Computed values

HSE06 hybrid DFT predicts that PuCa₂BaCl₈ in P2/m, no. 10 has a calculated minimum vertical gap between the valence and conduction bands of 1.63 eV. r2SCAN meta-GGA predicts that UBa₂Li₂O₆ in R-3m, no. 166 has a calculated minimum vertical gap between the valence and conduction bands of 2.49 eV and a calculated electronic band gap E_g with SOC included of 2.15 eV. HSE06 hybrid DFT predicts that UKS₃ in Pm-3m, no. 221 has a calculated minimum vertical gap between the valence and conduction bands of 1.60 eV. HSE06 hybrid DFT gives KCaMnCl6 in C2/c a calculated minimum vertical gap between the valence and conduction bands of 1.87 eV. HSE06 hybrid DFT predicts that YMn2O5 in Pbam has a calculated minimum vertical gap between the valence and conduction bands of 3.12 eV. In the lab, it shows an optical gap of 1.21 eV. r2SCAN+U gives MoCuF₆ in P-1, no. 2 a calculated minimum vertical gap between the valence and conduction bands of 0.99 eV. HSE06 hybrid DFT gives Bi₂TmO₄I in P4/mmm, no. 123 (remark: 4f levels left out) a calculated minimum vertical gap between the valence and conduction bands of 2.74 eV. r2SCAN meta-GGA gives PbLiBrF₂ in Cmcm, no. 63 a calculated minimum vertical gap between the valence and conduction bands of 4.58 eV and a calculated electronic band gap E_g with SOC included of 3.65 eV. r2SCAN meta-GGA gives WAcN₃ in R3c, no. 161 a calculated minimum vertical gap between the valence and conduction bands of 1.40 eV and a calculated electronic band gap E_g with SOC included of 1.18 eV. HSE06 hybrid DFT predicts that RbCaPbF7 in Cmcm has a calculated minimum vertical gap between the valence and conduction bands of 5.21 eV, a calculated electronic band gap E_g with SOC included of 5.17 eV and a calculated SOC-corrected minimum direct gap of 5.23 eV. r2SCAN+U predicts that PuLiF₆ in R-3, no. 148 has a calculated minimum vertical gap between the valence and conduction bands of 2.31 eV and a calculated electronic band gap E_g with SOC included of 2.28 eV. HSE06 hybrid DFT gives C9H11NOS in P-1 a calculated minimum vertical gap between the valence and conduction bands of 4.38 eV and a calculated electronic band gap E_g with SOC included of 4.29 eV. HSE06 hybrid DFT predicts that HgCd2Te3 in Cc has a calculated minimum vertical gap between the valence and conduction bands of 1.01 eV, a calculated electronic band gap E_g with SOC included of 0.71 eV and a calculated SOC-corrected minimum direct gap of 0.71 eV. r2SCAN+rVV10 predicts that C₁₆H₁₀Cu₃N₇S₃ in P1, no. 1 has a calculated minimum vertical gap between the valence and conduction bands of 1.48 eV. GW (G0W0@r2SCAN) gives pyrite-type MgTe2 in Pa-3 a calculated minimum vertical gap between the valence and conduction bands of 2.18 eV, a Z factor at the valence band edge of 0.77, a quasiparticle residue at the bottom of the conduction band of 0.77, a calculated electronic band gap E_g with SOC included of 2.10 eV and a calculated SOC-corrected minimum direct gap of 2.10 eV. r2SCAN meta-GGA gives RbH2PO3S in Cm a calculated minimum vertical gap between the valence and conduction bands of 5.25 eV.